DFT results

[r2SCAN+rVV10 with HSE06 band edges] InAs(110) with a PbSe(110) overlayer: Ec(PbSe) - Ec(InAs) = -0.02 eV
[r2SCAN+rVV10 with HSE06 band edges] I4/mmm Bi2O2Te(103) on R-3m RbPrSe2(10-11) (remark: 4f levels left out): Ec(Bi2O2Te) - Ec(RbPrSe2) = -1.64 eV